Calculated properties

Q: What does GGA-PBEsol give for CrGa2S4 (#164)?
A: The magnetic moment is 0.53 μB/atom.

Task: estimate the r²SCAN result for LiLa2FeO6 (#148) (remark: not the ground state).
Answer: magnetic moment 0.30 μB/atom

Task: estimate the WC result for L12 MnPt3 (-0.8% biaxial strain in the (110) plane).
Answer: magnetic moment 1.06 μB/atom
When unstrained MnPt3 (Cu3Au type, Pm-3m) is measured, the saturation moment per atom is 1.03 μB (77 K).

Q: What does r2SCAN+rVV10 give for Fe5Ga (Cmmm)?
A: The magnetic moment is 2.19 μB/atom.

Q: What does HSE give for CoMnO3 (#146) (remark: doubtful: the result may owe much to the strain of another method's geometry)?
A: The magnetic moment is 0.40 μB/atom.
Experiment gives CoMnO3 (ilmenite, R-3) a saturation moment per atom of 0.144 μB (extrapolated to 0 K and infinite field).

Task: estimate the BLYP result for KTiF2Br2 (#123).
Answer: magnetic moment 0.17 μB/atom

Task: estimate the DFT-LDA result for Ba2Cu2CoO2S2 (I4/mmm) (at 12 GPa).
Answer: magnetic moment 0.18 μB/atom

Q: What does HSE give for Ba2RuZnO6 (#225) (-1% uniaxial strain along [111]) (remark: not the ground state)?
A: The magnetic moment is 0.20 μB/atom.